decomposition of adsorbed HfH(NH) to adsorbed HfH and adsorbed NH on Hf/N-terminated HfN(100); rev-vdW-DF2; breaking Hf-N bond distance at the TS: 3.07 angstrom; imaginary frequency of the transition state (magnitude, rigid slab): 149 cm-1; q_ads(TS), net Bader charge: -1.01 e; ZPE correction to the forward barrier: -0.01 eV